rhombohedral Mg₄SnSe₄Te (R3m)
functional: vdW-DF-C09
hole mass (harmonic mean over directions): 0.626 m_e

tetragonal Sr₂SnPbO₆ (I4/m)
functional: r2SCAN
remark: doubtful
hole mass (harmonic mean over directions): 2.453 m_e

tetragonal Ruddlesden-Popper Sr₃Hf₂O₇, P = 4.5 GPa
functional: r2SCAN
hole mass (harmonic mean over directions): 1.372 m_e

tetragonal ordered Hf₀.₂₅Zr₀.₇₅O₂ (P4̄m2), +0.8% biaxial strain parallel to (001)
functional: PBE
remark: doubtful
hole mass (harmonic mean over directions): 1.478 m_e